Calculated properties

Q: What does r²SCAN give for Co3Ir5 [Amm2]?
A: The computed Eg is 0.0 eV.